Within r²SCAN, a carbon dopant on a nitrogen site (CN) (site 1 of 4) in Sc₆GaN₇ in #139 (2.86% C doping) is found to have a computed gap between the highest occupied and lowest unoccupied levels of 0.000 eV.
Within PET-OMat-S (machine-learned potential), a lanthanum dopant on an yttrium site (LaY) in Y₂HfN₃ in #139 (sublattice concentration 1/10) is found to have a substitutional energy of 1.5 eV.
The (010) surface of BeHgZnTe3 in Imm2 (4.3 Å film) was studied in sX-LDA, where its computed lowest direct band-gap energy E_dir equals 2.097 eV.
Within HSE06, a (112̄0)-oriented SrLaIn surface in #194 (11.2 Å thin film) (remark: doubtful: it includes the strain energy of another functional's geometry) is found to have a surface energy σ of 0.8 J/m2.